First-principles data

Mg2CdZnO4(100) slab (I-42m), thickness t = 11.8 Å
functional: r2SCAN+D3(BJ)-ATM
calculated Eg: 0.30 eV

CrGe2(001) slab (Pnma), thickness t = 4.1 Å
functional: DFT-LDA
calculated Eg: 0.00 eV